| formula | symmetry | system | method | calculated band gap [eV] | measured |
|---|---|---|---|---|---|
| Ta2P | P-62m, No. 189 | - | GGA-PBEsol | 0.0 | - |
| ordered ZnSe0.5Te0.5 | R3m, No. 160 | (0001) in-plane biaxial strain of +1% | HSE | 1.5 | unstrained ZnSe0.5Te0.5 (alloy, F-43m): band gap = 2.12 eV |